Formula & Space group & Method & Result & measured \\
\hline
W$_{3}$ZrTl$_{2}$O$_{12}$ & C2, No. 5 & r²SCAN shifted to the HSE06 gap & long-wavelength refractive index 2.12; electronic contribution to the dielectric constant 4.49; refractive index at a wavelength of 589 nm 2.19; long-wavelength birefringence 0.090; birefringence value (Δn) at λ = 589 nm 0.103; ν$_{d}$ 23 & - \\
BaGe$_{3}$Se$_{4}$ & Pm, No. 6 & r²SCAN+rVV10 shifted to the HSE06 gap & long-wavelength refractive index 3.29; electronic contribution to the dielectric constant 10.8; refractive index at a wavelength of 589 nm 3.76; long-wavelength birefringence 0.387; birefringence value (Δn) at λ = 589 nm 0.927; direct-transition absorption onset at α = 1 × 10⁴ cm⁻¹ 1.11 eV & - \\
ZrLiRbF$_{6}$ & P$\bar{3}$1c, No. 163 & r²SCAN shifted to the HSE06 gap & long-wavelength refractive index 1.41; electronic contribution to the dielectric constant 1.99; refractive index at a wavelength of 589 nm 1.42; long-wavelength birefringence 0.006; birefringence value (Δn) at λ = 589 nm 0.006; ν$_{d}$ 86 & - \\
MgGaBO4 & Cmcm & r²SCAN shifted to the HSE06 gap & long-wavelength refractive index 1.75; electronic contribution to the dielectric constant 3.08; refractive index at a wavelength of 589 nm 1.77; long-wavelength birefringence 0.079; birefringence value (Δn) at λ = 589 nm 0.083; ν$_{d}$ 64 & - \\
PdFr$_{3}$H$_{5}$ & P4/mbm, No. 127 & r²SCAN shifted to the HSE06 gap & long-wavelength refractive index 1.88; electronic contribution to the dielectric constant 3.52; refractive index at a wavelength of 589 nm 1.95; long-wavelength birefringence 0.027; birefringence value (Δn) at λ = 589 nm 0.025; ν$_{d}$ 15 & - \\
NpPS$_{4}$ & I4$_{1}$/acd, No. 142 & r²SCAN shifted to the HSE06 gap & long-wavelength refractive index 2.32; electronic contribution to the dielectric constant 5.37; refractive index at a wavelength of 589 nm 2.42; long-wavelength birefringence 0.047; birefringence value (Δn) at λ = 589 nm 0.056; ν$_{d}$ 14 & - \\
γ-MnO$_{2}$ & C2/m, No. 12 & r²SCAN+U shifted to the HSE06 gap & long-wavelength refractive index 2.65; electronic contribution to the dielectric constant 7.02; refractive index at a wavelength of 589 nm 2.85; long-wavelength birefringence 0.240; birefringence value (Δn) at λ = 589 nm 0.252; direct-transition absorption onset at α = 1 × 10⁴ cm⁻¹ 2.75 eV & MnO2 (phase not stated): refractive index = 2.25 (at 589 nm) \\
CrGeSbO6 & P42nm & r²SCAN+U shifted to the HSE06 gap & long-wavelength refractive index 2.01; electronic contribution to the dielectric constant 4.05; refractive index at a wavelength of 589 nm 2.05; long-wavelength birefringence 0.117; birefringence value (Δn) at λ = 589 nm 0.122; ν$_{d}$ 37 & - \\
NbInBi$_{2}$O$_{7}$ & Imma, No. 74 & r²SCAN shifted to the HSE06 gap with spin–orbit coupling & long-wavelength refractive index 2.50; electronic contribution to the dielectric constant 6.27; refractive index at a wavelength of 589 nm 2.67; long-wavelength birefringence 0.063; birefringence value (Δn) at λ = 589 nm 0.096; direct-transition absorption onset at α = 1 × 10⁴ cm⁻¹ 3.02 eV & - \\
YAlH6 & R-3m & r²SCAN shifted to the HSE06 gap & long-wavelength refractive index 2.35; electronic contribution to the dielectric constant 5.53; refractive index at a wavelength of 589 nm 2.48; long-wavelength birefringence 0.004; birefringence value (Δn) at λ = 589 nm 0.006; ν$_{d}$ 14 & - \\
LiMn4O8 & P212121 & r²SCAN+U shifted to the HSE06 gap & long-wavelength refractive index 2.33; electronic contribution to the dielectric constant 5.41; refractive index at a wavelength of 589 nm 2.47; long-wavelength birefringence 0.090; birefringence value (Δn) at λ = 589 nm 0.098; direct-transition absorption onset at α = 1 × 10⁴ cm⁻¹ 2.64 eV & - \\
Rb2ZnGe & Cmcm & r²SCAN shifted to the HSE06 gap & long-wavelength refractive index 2.99; electronic contribution to the dielectric constant 8.95; refractive index at a wavelength of 589 nm 4.55; long-wavelength birefringence 0.562; birefringence value (Δn) at λ = 589 nm 1.709; direct-transition absorption onset at α = 1 × 10⁴ cm⁻¹ 0.99 eV & - \\